We ran GGA-PBEsol on a sheet of WMoTe2Se2 and found that its E_f is -0.39 eV/atom.

We ran GGA-PBEsol on NiRhCuAl (Pmm2) and found that its E_f is -0.26 eV/atom.

We ran GGA-PBEsol on zinc-blende SnGe (remark: doubtful: it includes the strain energy of another functional's geometry) and found that its E_f is 0.03 eV/atom.

When BaFe₂PAs (I4mm) is calculated with PET-OMat-S (machine-learned potential), the E_f is -0.68 eV/atom.